Calculated properties

formula & space group & theory & calculated VBM–CBM gap [eV] \\
\hline
AlBNSb & P3m1 & revTPSS & 0.00 \\